{"compound": "Si: silicon with 1 Li and 1 H added, and 1 Si removed, in charge state −2, structure 2a3a56", "method": "PBEsol", "ΔE vs. initial structure [eV]": -0.30}